compound & space group & system & method & remark & result \\
\hline
Li4TaO5 & I4/m & - & r²SCAN & with most of the surface rearranged & particle elongation (Gibbs–Wulff construction) 1.06; flatness of the Wulff polyhedron 1; largest {hkl} Wulff area fraction 51 %; Wulff-shape surface energy Σγ_hkl A_hkl/ΣA_hkl 0.48 J/m2; nanoparticle formation energy (size 5 nm) -2.341 eV atom⁻¹; Wulff shape sphericity Ψ 0.89 \\
SbF5 & C2/c & - & rev-vdW-DF2 & - & volume 15 A^3/atom \\
(100)-oriented Cu2ZnSnSe3S surface & P1 & - & r²SCAN & - & surface formation energy 0.4 J/m2 \\
ZrMoN & P4/nmm & - & GGA-PBEsol & - & volume 13 A^3/atom \\
(10-10)-oriented 312 MAX phase Ti3GeC2 surface & - & - & the study of adsorption in HSE06 (starting from r2SCAN's structures) & - & HSE06 ΔE_ads(Cl) -1.686 eV \\
YZr2N3 & I4/mmm & - & r²SCAN & - & G-modulus 159 GPa; elastic modulus (E) 386 GPa \\
(112)-oriented TiRh4Be3 surface & P4/mmm & - & r²SCAN & - & electron work function 4.7 eV \\
KHCO3 & P21/c & scheme: MBD-FI, parts: layers & HSE06 without dispersion (on r2SCAN+rVV10's structures) & - & exfoliation energy E_exf at the HSE06 level with no vdW term 34.4 meV Å⁻² \\
SrAu2In2 & Pnma & neutral Au-site vacancy & r²SCAN & - & vacancy-induced change in total magnetic moment 0.00 μB \\
(01-18)-oriented Y2Hf2N3 surface & R-3m & - & r²SCAN & - & electron work function 2.7 eV \\
trirutile ZnTa2O6 & - & - & r²SCAN & - & formation energy from the elements -2.8 eV atom⁻¹ \\
Ag8Mg16Ga7SbTe32 & I-42m & - & HSEsol & - & computed energy gap 1.4 eV \\